{"compound": "(111) surface of silicon with one H atop every top-layer Si atom", "system": "etch step Cl2(g) → Cl (on a further Si) + Cl (on a further Si), with the surface's Si-Si and Si-Si parted (the first reaction of Cl2 near the Ge-Si back bond of (*Si)GeCl3), 1.15 nm² supercell", "method": "r²SCAN+rVV10", "remark": "not checked against measurements", "adsorption energy before reaction (negative if bound) [eV]": -0.27, "reaction energy (from the separated reactants to the product) [eV]": -0.84}
{"compound": "Si0.5Ge0.5(100)-(2×1), with one Cl on each dimer atom", "system": "etch step (*Ge)2(*SiCl)GeCl + HCl(g) → (*Ge)(*SiCl)GeCl2 + *GeH (HCl breaking the Ge-Ge back bond), at the Ge that starts bonded to Cl at 2.16, Ge at 2.44, Ge at 2.45 and Si at 2.47 Å, whose 2.45 Å bond breaks, 1.22 nm² cell", "method": "r²SCAN+rVV10", "remark": "not checked against measurements; one random arrangement of the alloy", "adsorption energy before reaction (negative if bound) [eV]": -0.17, "reaction energy (from the separated reactants to the product) [eV]": 0.32}
{"compound": "pristine (101) facet of anatase TiO2", "system": "etch step CF4(g) → CF3 (on 1 O) + F (on 1 Ti) (CF4 breaking its C-F bond), 1.16 nm² supercell", "method": "ωB97M-V//r²SCAN+rVV10", "remark": "not checked against measurements", "adsorption energy before reaction (negative if bound) [eV]": -0.30, "reaction energy (from the separated reactants to the product) [eV]": -1.35}
{"compound": "α-cristobalite SiO2(101) with 4.9 × 10¹⁴ F atoms per cm²", "system": "etch step (*O)SiF3 + CH3F(g) → *OCH3 + SiF4(g) (CH3F breaking the last Si-O back bond; once the site has reacted with 2 HF), 1.63 nm² supercell", "method": "ωB97M-V//r²SCAN+rVV10", "remark": "not checked against measurements", "adsorption energy before reaction (negative if bound) [eV]": -0.43, "reaction energy (from the separated reactants to the separated products) [eV]": -0.24, "reaction energy (from the separated reactants to the adsorbed products, before desorption) [eV]": -0.43, "desorption energy of the gaseous product [eV]": 0.20}
{"compound": "clean Si0.75Ge0.25(001)-2×1, strained to the lattice of Si (−1.0%)", "system": "reaction SiH4(g) → SiH3* + H* (dissociative adsorption) at the two atoms of one dimer (bare Si and bare Si), 2.36 nm² cell", "method": "r²SCAN+rVV10", "remark": "not checked against measurements; one random arrangement of the alloy", "adsorption energy before reaction (negative if bound) [eV]": -0.47, "reaction energy (from the separated reactants to the product) [eV]": -2.21}
{"compound": "hydrogen-terminated Si(001)-2×1 surface with one phosphorus atom just beneath the reaction site", "system": "reaction H(g) + H* → H2(g) (abstraction by a radical) at a surface Si atom, 2.36 nm² supercell", "method": "rev-vdW-DF2//r²SCAN+rVV10", "remark": "not checked against measurements", "adsorption energy before reaction (negative if bound) [eV]": -0.08, "reaction energy (from the separated reactants to the separated products) [eV]": -2.44, "reaction energy (from the separated reactants to the adsorbed products, before desorption) [eV]": -2.48, "desorption energy of the gaseous product [eV]": 0.05}
{"compound": "Si3N4 (amorphous, surface NH2: 4.3 nm⁻², surface NH: 4.3 nm⁻²)", "system": "etch step (*N)2(*NH)Si(NH2) + HF(g) → (*N)2SiF(NH2)···*NH2 (HF adding across the Si-N back bond (to *NH)), at the Si that starts bonded to N at 1.71, N at 1.71, N at 1.81 and N at 1.85 Å, 1.16 nm² cell", "method": "r²SCAN+rVV10", "remark": "not checked against measurements; one patch of a glass that a learned potential made; one site of one small amorphous model; the surface is metastable, as it has a lower form", "adsorption energy before reaction (negative if bound) [eV]": -0.95}
{"compound": "Br-terminated Ge(100)-(2×1) (one Br per dimer atom)", "system": "etch step (*Ge)2(*GeBr)GeBr + Br2(g) → (*Ge)2GeBr2 + *GeBr2 (Br2 breaking the Ge-Ge dimer bond), cell area 1.28 nm²", "method": "r²SCAN+rVV10", "remark": "not checked against measurements", "adsorption energy before reaction (negative if bound) [eV]": -0.26, "reaction energy (from the separated reactants to the product) [eV]": -0.50}
{"compound": "clean AlN(000-1) with a 2×2 Al-adatom reconstruction", "system": "reaction H2O(g) → OH* + H* (dissociative adsorption; OH goes to the Al adatom and H to the N rest atom) at an adatom and the nearest rest atom (bare Al and bare N), 1.00 nm² supercell", "method": "RPBE//r²SCAN+rVV10", "remark": "not checked against measurements", "adsorption energy before reaction (negative if bound) [eV]": -1.01, "reaction energy (from the separated reactants to the product) [eV]": -3.33}
{"compound": "hydroxylated wurtzite ZnO(0001), with 5.6 bridging OH per nm²", "system": "reaction O-GaEt2* + H2O → O-GaEt(OH)* + C2H6 (co-reactant's ligand exchange; following O-H* + GaEt3 → O-GaEt2* + C2H6; the grafted Ga is bonded to one O and one OH of the surface), 1.08 nm² cell", "method": "rev-vdW-DF2//r²SCAN+rVV10", "remark": "not checked against measurements; the polar slab has an unscreened field", "adsorption energy before reaction (negative if bound) [eV]": -1.31, "reaction energy (from the separated reactants to the separated products) [eV]": -1.06, "reaction energy (from the separated reactants to the separated products, at the best site found) [eV]": -1.18, "reaction energy (from the separated reactants to the adsorbed products, before desorption) [eV]": -1.28, "desorption energy of the gaseous product [eV]": 0.23}
{"compound": "clean Si(001)-2×1, with one As atom in the nearest like top site that isn't bonded to the site", "system": "reaction SiH3CH3(g) → SiH2CH3* + H* (dissociative adsorption) at the two atoms of one dimer (bare Si and bare Si), 2.36 nm² cell", "method": "rev-vdW-DF2//r²SCAN+rVV10", "remark": "not checked against measurements", "adsorption energy before reaction (negative if bound) [eV]": -0.48, "reaction energy (from the separated reactants to the product) [eV]": -2.16}
{"compound": "bare amorphous HfO2", "system": "etch step HF(g) → F (on 1 Hf) + H (on 1 O) (HF splitting its H-F bond, starting over Hf and O), 1.19 nm² cell", "method": "ωB97M-V//r²SCAN+rVV10", "remark": "not checked against measurements; one patch of a glass that a learned potential made", "adsorption energy before reaction (negative if bound) [eV]": -0.47, "reaction energy (from the separated reactants to the product) [eV]": -2.45}
{"compound": "GaAs(110), with one OH on each top Ga and one H on each top As", "system": "etch step *Ga + *AsH2 + HCl(g) → *Ga-Cl + AsH3(g) (HCl turning AsH2 into AsH3; once the site has reacted with 1 HCl), 1.35 nm² supercell", "method": "r²SCAN+rVV10", "remark": "not checked against measurements; other bonds change too; the surface is metastable, as it has a lower form", "adsorption energy before reaction (negative if bound) [eV]": -0.56, "reaction energy (from the separated reactants to the separated products, at the best site found) [eV]": -0.38}
{"compound": "otherwise H-saturated 4H-SiC(11-20)", "system": "reaction SiHCl3(g) → SiHCl2* + Cl* (dissociative adsorption; SiHCl2 goes to the C atom and Cl to the Si atom) at two bonded surface atoms (bare Si and bare C), 1.07 nm² supercell", "method": "r²SCAN+rVV10", "remark": "not checked against measurements", "adsorption energy before reaction (negative if bound) [eV]": -0.50, "reaction energy (from the separated reactants to the product) [eV]": -2.41}
{"compound": "hydroxylated hexagonal La2O3(0001) surface with 10.0 OH/nm²", "system": "reaction O-H* + Ta(NtBu)(NEt2)3 → O-Ta(NtBu)(NEt2)2* + HNEt2 (first ligand exchange), 1.20 nm² supercell", "method": "HSE06-D3(BJ)//r²SCAN+rVV10", "remark": "not checked against measurements", "adsorption energy before reaction (negative if bound) [eV]": -1.91, "reaction energy (from the separated reactants to the separated products) [eV]": -2.41, "reaction energy (from the separated reactants to the separated products, at the best site found) [eV]": -2.62, "reaction energy (from the separated reactants to the adsorbed products, before desorption) [eV]": -1.70}
{"compound": "hydroxylated (0001) surface of α-Al2O3 with a bridging OH density of 15.3 nm⁻²", "system": "reaction O-H* + W(NtBu)2(NMe2)2 → O-W(NtBu)2(NMe2)* + HNMe2 (first ligand exchange), 1.37 nm² supercell", "method": "ωB97M-V//r²SCAN+rVV10", "remark": "not checked against measurements", "adsorption energy before reaction (negative if bound) [eV]": -1.09, "reaction energy (from the separated reactants to the separated products, at the best site found) [eV]": -1.67}
{"compound": "otherwise H-terminated Si(001)-(2×1)", "system": "reaction SiH2Cl2(g) → SiH2Cl* + Cl* (dissociative adsorption; SiH2Cl goes to the Si atom and Cl to the Ga atom) at the two atoms of one dimer (bare Si and bare Ga), 2.36 nm² supercell", "method": "rev-vdW-DF2//r²SCAN+rVV10", "remark": "not checked against measurements", "adsorption energy before reaction (negative if bound) [eV]": -0.43, "reaction energy (from the separated reactants to the product) [eV]": -1.09}
{"compound": "amorphous InGaZnO4 with 6.9×10¹⁴ OH/cm²", "system": "reaction O-H* + SiH3(NiPr2) → O-SiH3* + HNiPr2 (first ligand exchange), 1.16 nm² supercell", "method": "HSE06-D3(BJ)//r²SCAN+rVV10", "remark": "not checked against measurements; one patch of a glass that a learned potential made", "adsorption energy before reaction (negative if bound) [eV]": -0.99, "reaction energy (from the separated reactants to the separated products) [eV]": -0.78, "reaction energy (from the separated reactants to the separated products, at the best site found) [eV]": -0.96}
{"compound": "(10-14) NiCl2", "system": "ligand transfer Cl* + HI → I* + HCl, which hands I to a top Ni atom (originally bonded to 5 Cl), 1.44 nm² supercell", "method": "rev-vdW-DF2//r²SCAN+rVV10", "remark": "not checked against measurements", "adsorption energy before reaction (negative if bound) [eV]": -0.39, "reaction energy (from the separated reactants to the separated products) [eV]": -0.20, "reaction energy (from the separated reactants to the adsorbed products, before desorption) [eV]": -0.43, "desorption energy of the gaseous product [eV]": 0.23}
{"compound": "fluorinated rutile GeO2(110), with 5.6 terminal F and 5.6 bridging F per nm²", "system": "etch step *GeF2 + HCl(g) → *GeF2-Cl + H (on 1 O) (HCl splitting its H-Cl bond), at a site with one Ge that starts bonded to O at 1.84, O at 1.84, O at 1.86, O at 1.86, F at 1.92 and F at 1.92 Å, 1.07 nm² cell", "method": "RPBE//r²SCAN+rVV10", "remark": "not checked against measurements; sensitive to the slab's thickness", "adsorption energy before reaction (negative if bound) [eV]": 0.02}